When the gas-phase ion-pair formation e⁻ + SiH(NMe2)3 → SiH(NMe2)2⁺ + NMe2⁻ + e⁻ is calculated with r2SCAN-D4//ωB97X-D3(BJ) (remark: not checked against measurements), the thermochemical threshold at 0 K is 8.88 eV.

We ran B2GP-PLYP-D3(BJ)//ωB97X-D3(BJ) on the gas-phase dissociative ionization e⁻ + Hthd → thd⁺ (rearranged) + H + 2 e⁻ (parent molecule: 2,2,6,6-tetramethyl-3,5-heptanedione (enol), thd: the neutral radical of the 2,2,6,6-tetramethyl-3,5-heptanedionato ligand) (remark: this method's mean absolute error is over its lab check's limit) and found that its thermochemical threshold at 0 K is 10.12 eV.